DFT results

r2SCAN meta-GGA predicts that Wᵢ in Ga₃AlP₄ (space group #215) (ordered phase of the alloy) (remark: the spin is unsure; a lower state may be missing) has a W site-projected magnetic moment inside the PAW augmentation sphere, defect charge +1 of 0.66 μ_B.